Computed values

Crystal & Symmetry & System & Theory & Remark & Mean electron effective mass [m_e] \\
\hline
Pb3Sn2Se2Te3 & No. 12 & - & HSE06 & doubtful & 0.13 \\
C2H6Se6 & P21/c & - & r²SCAN+D3(BJ) & - & 1.46 \\
CdPb7Te8 & No. 160 & - & r2SCAN & - & 0.54 \\
C4H8N3O4As & No. 1 & under 2 GPa & LDA & doubtful & 2.22 \\
CH3N3O2Se & No. 2 & same cell size and shape as CH3N3O2S & LDA & - & 3.93 \\
RbIF & No. 139 & - & PBEsol & - & 0.72 \\
C6H2B2Cl2O4 & No. 2 & under 6 GPa & r²SCAN+D3(BJ)-ATM & - & 1.20 \\
SnGe5SeTe5 & No. 8 & - & PBEsol & doubtful & 0.18 \\